Calculated properties

compound & symmetry & functional & calculated onset above band gap [eV] & onset of direct absorption at 10 per μm [eV] & direct absorption at 589 nm [per μm] & efficiency of an ideal solar cell 0.5 μm thick by direct absorption [%] \\
\hline
RaCoCm2S5 & I4/mcm & r2SCAN shifted to the HSE06 gap & 0.33 & 2.51 & 0.022 & 14.5 \\
Sr2LaFe3O9 & P-3m1 & r2SCAN+U shifted to the HSE06 gap & 0.03 & 0.71 & 53 & 20.5 \\